ordered InSe0.75S0.25 (P3m1), P3m1 site ordering, fraction of unlike pairs = 17% by optB88-vdW => computed E_gap 0.1 eV
BiSe3 (R3m) by GGA-PBEsol => heat of formation 0.1 eV/atom